Simulation summary

substitutional Ag at the Ni site of the Σ5 (310)[001] symmetric tilt grain boundary in CsCl-type NiAl, 1 solute atom per 0.78 nm²
functional: RPBE
remark: not checked against measurements
segregation energy from a substitutional site in bulk NiAl (negative if bound) (most stable site): -0.71 eV

[Si(C₆H₄O₂)₂(OH)]⁻ + H₂O = [Si(C₆H₄O₂)₂(OH)₂]²⁻ + H⁺ (aqueous), ligand, in any protonation state: catecholate
functional: LC-ωPBE-D3(BJ)/SMD//B3LYP-D4 with no outer waters and a literature proton hydration energy
remark: the same calculation in ωB97M-V/SMD missed its lab check; the method's mean absolute error on like measurements is 4.1 log units
pKa at 25 °C: 17.2

amorphous 1:2:1 indium-gallium-zinc oxide, O vacancy (charge +1; the missing O was bonded to 2 Ga and 1 Zn; nearest metals Ga at 1.9 Å, Zn at 1.9 Å, Ga at 1.9 Å, Ga at 3.1 Å and Ga at 3.3 Å)
functional: DFT (r2SCAN)
remark: not checked against measurements; a learned potential made the glass; the structure isn't a minimum in HSE06; this form is never the stable one in HSE06
standard deviation of the whole ESR pattern from In, Ga and H hyperfine splittings: 41.0 mT
standard deviation of the whole ESR pattern from In, Ga and H hyperfine splittings (without the nucleus that adds most): 20.5 mT
participation ratio of the spin (as a share of a cell of about 170 atoms): 0.066

3C-SiC (space group F-43m), Re on C's site, with the pure elements as reservoirs
functional: rev-vdW-DF2 with HSE06 band edges
remark: not converged with the cell's size; not checked against measurements
formation energy with Fermi level in mid gap: 7.42 eV
most stable charge with Fermi level in mid gap: 1 e